Formula	Space group	Case	Functional	Result
rhombohedral Ag₂B₂MnO₆	R3̄	Al_B center, 1 in 8	OFR2	calculated largest energy gap near the Fermi level 1.295 eV; calculated E_LUMO − E_HOMO 1.295 eV
monoclinic Ti₃Nb₂C₄	C2/m	-	DFT (r2SCAN)	DOS within ~0.2 eV of E_F 0.335 states/eV per atom
Al2AsSb	R-3m	Sn substituting for Sb, 1 in 13	hybrid DFT (HSE06)	DOS within ~0.4 eV of E_F 0.273 states/eV per atom
orthorhombic TaMoSi	Ima2	-	BEEF-vdW	calculated E_gap 0.00 eV
CsCl-type VRu	-	In_V center, 6.25% In	PBEsol+DMFT	largest long-lived d-shell local moment in the paramagnetic state 0.442 Bohr magnetons; highest instantaneous on-site magnetic moment of the d electrons 1.889 Bohr magnetons
CaPt2AlSi	P4/nmm	(100) surface, 16.5 Å film	DFT (PBEsol)	specific surface energy 1.23 J m-2
La3YO6	Cm	-	DFT (PBEsol)	Debye temperature from elastic wave velocities 297.9 K
γ-ZrH	P42/mmc	(101) surface, 5.4 Å film	DFT (LDA)	calculated E_gap 0.00 eV